DFT results

HISS run on N on Si's site with added H near the interface of Si3N4 on Si(001), 4.3 Å into the Si from interface 1 (remark: one site in one model; the passivant doesn't stay bonded at the defect; the same calculation in HSE06 missed its lab check) finished: thermodynamic charge-state transition energy (+2/0) from the top of the silicon valence band = 0.40 eV